{"compound": "monolayer WSe2 capped with amorphous HfO2", "system": "O vacancy (charge +2; 6.4 Å into the amorphous HfO2 from the interface; nearest its centre are O at 0.2 Å, Hf at 2.0 Å and Hf at 2.2 Å) in a stack", "method": "PBEsol on HSE06+D3(BJ) geometries", "remark": "atoms' shifts narrowly missed their lab check; one small model of the interface; includes a wider rearrangement of the stack; an unsure alignment; atoms move off their sites; the defect has rebonded away from its first site", "initial-state O 1s binding energy shift due to the defect, for a single atom 0.2 Å from the defect centre [eV]": 0.28, "initial-state Hf 4f binding energy shift due to the defect, for a single atom 2.0 Å from the defect centre [eV]": 0.38, "initial-state Hf 4f BE shift due to the defect for the atom with the lower of 2 distinct values 2.2 Å from its center [eV]": 0.28, "defect-induced ΔEB(Hf 4f) (initial state, one atom 2.2 Å from the defect center, higher of 2 distinct values there) [eV]": 0.41, "initial-state O 1s binding energy shift due to the defect, for a single atom 2.6 Å from the defect centre [eV]": 0.29, "initial-state O 1s BE shift due to the defect for the atom with the lower of 2 distinct values 2.7 Å from its center [eV]": 0.06}
{"compound": "O atom adsorbed on Ir(211) at an O precoverage of 5.5 nm⁻²", "system": "slab area 1.09 × 10⁻¹⁴ cm² per cell", "method": "RPBE//rev-vdW-DF2", "remark": "the same calculation in rev-vdW-DF2 missed its lab check on clean surfaces", "formation energy with H2O(g) and H2(g) as reference states [eV]": 1.07, "ΔE_ads relative to the clean surface (positive = weaker adsorption) [eV]": 1.00}
{"compound": "SiF4 on a C54 TiSi2(131) surface terminated by both Si and Ti atoms (indexed with a < b < c)", "method": "rev-vdW-DF2", "remark": "this method missed its lab check on binding energies", "free energy of adsorption with harmonic vibrational contributions at 200 °C and 10 Pa [eV]": 0.60, "free energy of adsorption with harmonic vibrational contributions at 300 °C and 10 Pa [eV]": 0.82, "free energy of adsorption with harmonic vibrational contributions at 400 °C and 10 Pa [eV]": 1.04}
{"compound": "hydroxylated monoclinic HfO2(-111), with 2.3 terminal OH, 2.3 bridging OH and 2.3 H2O per nm²", "system": "C atom (bonded to 3 H and C; one of 4 alike) of intact adsorbed Hf(NEtMe)4, coverage 0.76 per nm²", "method": "r2SCAN+rVV10", "remark": "at best metastable, as a reacted form is lower; a bond of the surface opens", "carbon–hydrogen bond length [Å]": 1.09, "d(C–C) [Å]": 1.53, "z − z(top heavy atom of the adsorbate-free surface) [Å]": 4.6}
{"compound": "a-HfO2/a-Al2O3 stack", "system": "Al atom (bonded to 5 O at 1.74 to 2.03 Å; 3.1 Å from the defect's centre; 0.9 Å into the amorphous Al2O3 from the interface) at an O vacancy with added H (charge +1; 0.5 Å into the amorphous HfO2 from the interface) in a stack", "method": "r2SCAN ΔSCF on HSE06 geometries", "remark": "atoms' shifts narrowly missed their lab check; one small model of the interface; includes a wider rearrangement of the stack; atoms move off their sites; the frozen core made Al's shifts 12% off in test molecules", "Al 2p binding energy shift relative to the average inside the defect-free amorphous Al2O3 [eV]": -0.25}
{"compound": "V_O with H and F added, near the amorphous HfO2/amorphous SiO2 interface", "system": "0.3 Å from interface 1 on the amorphous HfO2 side", "method": "r2SCAN", "remark": "one site in one model; the glass itself may hold the carrier; the same calculation in HSE06 missed its lab check", "Et − Ev (0/-2), a-HfO2 [eV]": 3.95}
{"compound": "hexagonal tungsten monocarbide (WC)", "space_group": "P-6m2", "system": "WC prototype, tensile loading in the [2-1-10] direction at fixed hydrostatic pressure P = 8 GPa, other stresses relaxed, stress and strain referenced to equilibrium at P", "method": "r2SCAN", "lateral strain ε_lat normal to the plane containing the load axis and [0001] at 15% longitudinal tensile strain [%]": -4.8, "lateral strain ε_lat normal to the plane containing the load axis and [0001] at 17.5% longitudinal tensile strain [%]": -5.6, "lateral strain ε_lat normal to the plane containing the load axis and [0001] at 20% longitudinal tensile strain [%]": -6.5, "lateral strain ε_lat normal to the plane containing the load axis and [0001] at 22.5% longitudinal tensile strain [%]": -7.8, "lateral strain ε_lat normal to the plane containing the load axis and [0001] at 25% longitudinal tensile strain [%]": -9.2, "lateral strain ε_lat normal to the plane containing the load axis and [0001] at 27.5% longitudinal tensile strain [%]": -10.6}
{"compound": "gaseous OsO2Cl2", "system": "name: dichlorodioxoosmium", "method": "G0W0@ωB97X-D3(BJ)//ωB97X-D3(BJ)", "remark": "not checked against measurements", "EB of occupied level 7 (numbered from the HOMO, degenerate levels grouped) [eV]": 13.5, "EB of occupied level 8 (numbered from the HOMO, degenerate levels grouped) [eV]": 14.6, "EB of occupied level 9 (numbered from the HOMO, degenerate levels grouped) [eV]": 15.3, "EB of occupied level 10 (numbered from the HOMO, degenerate levels grouped) [eV]": 15.3, "EB of occupied level 11 (numbered from the HOMO, degenerate levels grouped) [eV]": 16.2, "EB of occupied level 12 (numbered from the HOMO, degenerate levels grouped) [eV]": 16.7}
{"compound": "cubic wolfram (W)", "space_group": "Im-3m", "system": "Cr randomly substituted for W, 25.0 defects per 100 lattice sites, static lattice, directionally averaged", "method": "LDA + Kubo-Greenwood on PBEsol geometries", "remark": "the extrapolation to zero broadening is over 20% unsure; spin-orbit coupling, which is left out, would probably raise it", "residual electrical resistivity [μΩ cm]": 5.1, "residual electrical resistivity normalized by defect concentration [μΩ cm per % of sites]": 0.20}
{"compound": "ZrO2:N,H in the polar Pca21 orthorhombic phase, 1.56% N and 1.56% H anion-site substitution", "system": "cell and ions relaxed to zero stress, Zr32O62NH cell, single-domain state, 1 along the long axis, 3 along P measured from the fluorite phase", "method": "r2SCAN+rVV10", "remark": "not checked against measurements", "stiffness matrix element C44 [GPa]": 85, "stiffness matrix element C55 [GPa]": 89, "stiffness matrix element C66 [GPa]": 123}
{"compound": "a-InGaO (In:Ga = 1:1)", "system": "Ga atom (bonded to 4 O at 1.83 to 1.89 Å) (the higher in coupling of 2 such), quenched sample no. 8, free of defects", "method": "r2SCAN", "remark": "such values missed their lab check; a learned potential made the glass", "C_Q(⁷¹Ga) [MHz]": -14.2, "quadrupolar asymmetry parameter ηQ": 0.46}
{"compound": "aqueous-phase rupture of the Si-H bond of the Si model SiH2(SiH3)-H by HF2⁻ accompanied by NH4⁺", "system": "extra explicit H2O: 3, etchant: 1 mol/L, preassociated, mechanism: associative", "method": "ωB97M-V/SMD//B3LYP-D4", "remark": "this method missed its lab check", "Gibbs energy of activation at 25 °C taken as the largest increase from the reactants or any preceding minimum [kJ mol⁻¹]": 76.0, "lg(k/s⁻¹) per bond from Eyring theory at 25 °C and c(preassociated etchant) = 1 mol/L": -0.5}
{"compound": "antimony impurity at the (10-11)[1-210] symmetric tilt boundary in hexagonal close-packed ruthenium", "system": "0.66 nm² per solute atom", "method": "RPBE", "remark": "only its sign in r2SCAN was checked against measurements", "Rice-Wang strengthening energy per solute atom (positive = strengthening, negative = embrittling), solute in its most stable site on either fracture surface [eV]": -2.83}
{"compound": "hexagonal zirconium (Zr)", "space_group": "P6_3/mmc", "system": "Pt diffusion via vacancies, substituting for Zr, as a complex with a vacant Zr site", "method": "RPBE on r2SCAN geometries", "remark": "not checked against measurements", "Em in the (001) plane [eV]": 0.81, "upper bound on the 3D migration barrier [eV]": 0.83, "highest transition-state energy among the impurity hops, referenced to the ground-state impurity–vacancy complex [eV]": 0.81, "Eb(solute–vacancy), with Eb > 0 for attraction [eV]": 0.16}
{"compound": "hexagonal vanadium aluminium carbide (V2AlC)", "space_group": "P6_3/mmc", "system": "Hf diffusion via vacancies, substituting for Al, as a complex with a vacant Al site", "method": "optB86b-vdW on r2SCAN geometries", "remark": "not checked against measurements; activation energies built on it missed their lab check", "Em in the (001) plane [eV]": 0.87, "highest transition-state energy among the impurity hops, referenced to the ground-state impurity–vacancy complex [eV]": 0.87}
{"compound": "OH/NH-terminated β-Si3N4(0001) with 6.0 OH nm⁻² and 6.0 NH nm⁻²", "system": "surface O atom (bonded to Si, and to Al of the adsorbate; accepting an H bond from N; 0.1 Å below the adsorbate-free surface's top heavy atom) beside intact adsorbed AlMe2Cl, adsorbed at an areal density of 0.67/nm²", "method": "r2SCAN ΔSCF on r2SCAN+rVV10 geometries", "remark": "its lab check passed, but had no case like this; the surface is metastable, as it has a lower form; a bond of the surface opens", "O 1s core ionization energy (relative to the vacuum level of the surface with no adsorbate, calibrated using one experimental peak) [eV]": 536.31}